- WSi2 (I4/mmm), Vac_W: DFT-r2SCAN (remark: this method missed its lab check on diffusion in compounds; uses lower magnetic states in which it wasn't relaxed; may not be converged with the cell's size) Ea for diffusion in the a–b plane, formation energy included, stoichiometric material at 300 °C 8.34 eV, c-axis diffusion activation energy Q, E_f + Em, stoichiometric composition at 300 °C 9.94 eV